formula; space group; system; functional; remark; result; measured
(0 0 1) tetragonal Ca4Ir surface; I41/amd; thickness t = 8.1 Å; vdW-DF; -; calculated band gap 0.00 eV; -
Ba2PbRuO6; I4/m; neutral O vacancy (6-fold site), 30-atom cell, from the pure elements; r²SCAN+rVV10; doubtful: it includes the strain energy of another functional's geometry; energy of formation 2.22 eV; -
Ti5Ni3; Im-3m; -; MACE-MPA-0 (machine-learned potential); -; volume per atom 14.2 Å³/atom; -
tetragonal ZnTiN2 (zinc titanium nitride); I-42d; neutral F interstitial defect (F_{i}), 40-atom supercell; N12; doubtful: the moment doesn't fit the electron count, so bands are partly filled on this k-mesh; "cell spin magnetic moment 0.720 μB; largest single-site spin moment (m_max) 0.072 μB"; -
rhombohedral Zr2Ti5N7; R-3m; Pb incorporated on the Ti sublattice (Pb_{Ti}) (site 3 of 3), Pb doping level: 6.67%; DFT-PBEsol; -; density of states N(E) averaged over approximately EF ± 0.4 eV 0.406 states/eV per atom; -
tetragonal La2MnZnN; P4/mmm; neutral antisite Zn on the La sublattice (Zn_{La}), 30-atom cell, chemical potentials of the pure elements; DFT-r2SCAN; -; energy of formation 2.62 eV; -
triclinic Cd4ZnSe2S3; P1; -; PET-OMat-S (machine-learned potential); -; "aggregate shear-wave velocity VS 1.983 km s⁻¹; θD^el 223.0 K"; -
(1 1 0) tetragonal NbAu4 surface; I4/m; thickness t = 9.0 Å; DFT-HSE06; -; density of states N(E) averaged over approximately EF ± 0.2 eV 0.427 states/eV per atom; -
Y4RhAl; F-43m; -; HSE03; -; density of states N(E) averaged over approximately EF ± 0.4 eV 0.682 states/eV per atom; -
CaMgF4; P4/mmm; -; DFT (LDA); -; harmonic mean of the directional hole effective masses 1.916 m₀; -
(1 0 0) tetragonal Cd3SnSe4 surface; I-42m; thickness t = 9.4 Å; HISS; -; calculated minimum vertical band gap 0.669 eV; -
rhombohedral Ta7V6; R-3m; -; DFT-r2SCAN; -; volume per atom 16.0 Å³/atom; -
tetragonal MnPd6In; P4/mmm; Tl incorporated on the In sublattice (Tl_{In}), 1 out of 4; SevenNet-l3i5 (machine-learned potential); -; substitution energy 0.95 eV; -
orthorhombic Pd5Ag3; Amm2; -; DFT-HSE06; -; density of states N(E) averaged over approximately EF ± 0.4 eV 0.591 states/eV per atom; -
monoclinic Mo3S2Se4; Cm; two-dimensional crystal, 1-layer-thick film; HISS; -; "calculated minimum vertical band gap 2.015 eV; harmonic mean of the directional hole effective masses 0.485 m₀"; -
FePt4Pd; -; slab cut parallel to the (101) plane, roughly 11 Å in thickness, outermost Pt sites occupied by Ni; DFT-HSE06; -; net magnetic moment μ 0.97 Bohr magnetons per atom; -
(1 0 0) tetragonal YNbSi surface; I4/mmm; thickness t = 7.9 Å; DFT (LDA); -; work function φ 3.72 eV; -
rhombohedral Sr2TlSbO6; R-3; neutral H interstitial defect (H_{i}), 30-atom cell, chemical potentials of the pure elements; SCAN; doubtful: it includes the strain energy of another functional's geometry; energy of formation 0.06 eV; -
monoclinic H2MnAsO5; C2/c; -; DFT-PBEsol; not the ground state; largest single-site spin moment (m_max) 3.305 μB; -
monoclinic CoPt2Ge4; C2/m; -; DFT-r2SCAN; -; volume per atom 16.0 Å³/atom; -
La3FeC3; Cmcm; -; DFT-r2SCAN; doubtful; "Voigt–Reuss–Hill shear modulus 22.40 GPa; Hill Young's modulus EH 62.00 GPa; Voigt-Reuss-Hill Poisson ratio ν_VRH 0.384; polycrystalline longitudinal sound velocity 4.275 km s⁻¹; aggregate shear-wave velocity VS 1.857 km s⁻¹; θD^el 235.8 K"; -
orthorhombic PbCN2 (lead carbodiimide); Pnma; -; TPSS; -; calculated band gap 1.77 eV; -
monoclinic ZnS (zinc monosulfide); Cm; -; DFT-r2SCAN; -; harmonic mean of the directional hole effective masses 0.432 m₀; ZnS (phase not stated): hole mass = 0.59 m_e
La2RuZn3; R-3m; -; DFT-r2SCAN; -; "length of lattice vector a 5.416 Å; lattice parameter c 14.03 Å"; -